Computed values

The (110) surface of TlCuHfS3 [Cmcm] (10.6 Å film) was studied in sX-LDA, where its computed direct band gap equals 1.716 eV.

Within PBEsol, a neutral Ba antisite on the In site in Ba₂SrIn [P4mm] (supercell of 32 atoms) is found to have a D(E) averaged from about 0.4 eV below to about 0.4 eV above EF of 1.220 states/eV per atom.

Within HSE06, the (100) surface of V2Sn [I4/mmm] (4.8 Å film) (remark: doubtful: it includes the strain energy of another functional's geometry) is found to have a surface energy σ of 2.02 J/m2.

Within LDA, InTeS [Cmcm] is found to have a formation energy from the elements of -0.41 eV per atom.

Within BEEF-vdW, a neutral Ni vacancy in Zr₂Fe₃Ni [P6₃/mmc] (supercell of 36 atoms) (remark: doubtful) is found to have a D(E) averaged from about 0.4 eV below to about 0.4 eV above EF of 0.981 states/eV per atom, a total spin magnetic moment of the cell of 0.000 μB and a largest on-site spin moment of 1.609 μB.

Within PBEsol, a neutral vanadium antisite on the Nb site in TiNbV₄ [F-43m] (24 atoms per supercell, pure elements as reference) is found to have a ΔEf of 0.53 eV.

MgRuO₄ [P2/c] was studied in PBEsol, where its formation energy from the elements equals -1.50 eV per atom.

Within HSE06, a neutral Ag vacancy in La2ScAg [P4mm] (32-atom cell, from the pure elements) (remark: doubtful: it includes the strain energy of another functional's geometry) is found to have a ΔEf of 1.22 eV.

Within r²SCAN, La₃Pt₄Ge₂(110) [C2/m] (8.0 Å slab) is found to have a surface energy σ of 1.26 J/m2.

Within LDA, Ir₃Sn₄ [P-1] is found to have a D(E) averaged from about 0.4 eV below to about 0.4 eV above EF of 0.535 states/eV per atom.

Within r²SCAN, a neutral Y vacancy (17-fold site) in Y3Zn9Al2 [C2/m] (28-atom cell) is found to have a D(E) averaged from about 0.4 eV below to about 0.4 eV above EF of 0.455 states/eV per atom.

Within r²SCAN, a neutral Pt self-interstitial in TiPt₃Si₆ [P3m1] (30 atoms per supercell, pure elements as reference) is found to have a ΔEf of -0.47 eV.

Within MS-PBEl, Au substituting for Li in LiPd2 [Fd-3m] (1 in 8) is found to have a D(E) averaged from about 0.4 eV below to about 0.4 eV above EF of 0.454 states/eV per atom.

Within r2SCAN+D3(BJ), an atomically thin sheet of Sn₃S₃Se₂Te [Cm] (1L) is found to have a cleavage energy of 0.29 J/m2.

BaAg₂Ge₂(100) [I4/mmm] (9.1 Å slab) was studied in LDA (remark: doubtful: it includes the strain energy of another functional's geometry), where its surface energy σ equals 0.95 J/m2.

MnFe2Co3Ni4 [Pmm2] was studied in r²SCAN (remark: doubtful), where its highest phonon frequency at q = 0 for the cell used in the calculation equals 290.4 cm-1 and its excess enthalpy over a mechanical mixture of Pmmm MnFe₅Ni₄ and Pmmm MnCo₅Ni₄ equals -7.053 meV atom⁻¹.

SnTaNbO₆(010) [Cm] (7.7 Å slab) was studied in r²SCAN, where its surface energy σ equals 0.54 J/m2.

Within r²SCAN, MgZn₂S₂Te [Imm2] is found to have a computed direct band gap of 1.830 eV.

Within LDA, Bi substituting for Sn (site 3 of 7) in Sn7Ge3Si4 [Cm] (1 in 21) is found to have a D(E) averaged from about 0.4 eV below to about 0.4 eV above EF of 0.234 states/eV per atom.

Sc5PtAu4 [P4/mmm] was studied in PBEsol, where its D(E) averaged from about 0.2 eV below to about 0.2 eV above EF equals 0.728 states/eV per atom.

Within r²SCAN, Sn substituting for Si in Cu2ZnSiSe2Te2 [Fmm2] (1 in 4) is found to have a lattice parameter along the a axis of 8.145 Å, a b-axis length of 8.266 Å, a lattice constant c of 11.55 Å, an average distance from the dopant site to its 4 nearest neighbors of 2.669 Å and a ΔV_atom/V_atom of 2.112 %.

NiAg2Ir4 [Cm] was studied in r²SCAN, where its D(E) averaged from about 0.4 eV below to about 0.4 eV above EF equals 1.100 states/eV per atom.

Mo replacing Fe (8-fold site) in Ti₃VFe₄ [P4/mmm] (on 1 of 16 sublattice sites) was studied in PBEsol, where its D(E) averaged from about 0.4 eV below to about 0.4 eV above EF equals 0.768 states/eV per atom, its near-EF spin polarization equals 15.24 %, its total spin magnetic moment of the cell equals 1.463 μB and its largest on-site spin moment equals 0.401 μB.

L10 CoNi(110) (5.1 Å slab) was studied in SevenNet-l3i5 (machine-learned potential), where its surface energy σ equals 2.49 J/m2.